Simulation summary

interstitial H in amorphous InGaZnO4 of low density (5.24 g/cm³) (168-atom sample no. 8, Fermi level at the conduction band minimum, against ½H2) was studied in HSE06 (relaxed in HSE06) (remark: a learned potential made the glass; the activation energy is too high, to judge by measurements), where its lowest formation energy plus long-range migration barrier (charge +1) equals 0.33 eV.